Task: estimate the RPBE on r2SCAN geometries result for Ta impurity in cubic Al1 Mo3 in #223 (chemical potentials bounded by the elemental phases or spontaneous vacancy formation, competing compounds not considered) (remark: the same calculation in r2SCAN missed its lab check; this route is in doubt).
Answer: equilibrium activation energy for diffusion by the Mo vacancy mechanism, relative to its most stable site (Mo-rich limit) 6.35 eV and equilibrium activation energy for diffusion by the Mo vacancy mechanism, relative to its most stable site (Al-rich limit) 6.04 eV